- PtC2N2 in #8: DFT-HSE06 theoretical E_g 4.32 eV